DFT results

We ran HSE06 + transition-state theory with r²SCAN prefactors on hydrogen interstitial (H_i) in a-In-Ga-Zn-O with In:Ga:Zn = 5:1:3 (remark: a learned potential made the glass; the activation energy is too high, to judge by measurements) and found that its standard deviation over samples of the activation energy of the defect's diffusivity (charge +1, 100 to 400 °C) is 0.22 eV.